## Pb2SO, sheet
MACE-MPA-0 (machine-learned potential) results
remark: doubtful: the cell and its end members may not have kept one structure
alloy formation energy referenced to the corresponding PbO and PbS sheets: 191.7 meV atom⁻¹